Computed values

ordered Sr0.5Ca0.5Cl2 (space group Cmmm)
functional: r2SCAN+SOC
hole effective mass (harmonic mean over directions): 2.411 m0

AgAl2Se3I (space group Cm)
functional: DFT-LDA
hole effective mass (harmonic mean over directions): 0.970 m0